Calculated properties

Compound & Symmetry & System & Functional & Total spin magnetic moment of the cell [Bohr magnetons] & Highest spin magnetic moment among all atomic sites [Bohr magnetons] \\
\hline
thortveitite-type indium digermanate & C2/m, no. 12 & Ge-site Li (LiGe), 1-in-6 replacement & r2SCAN & 3 & 0.840 \\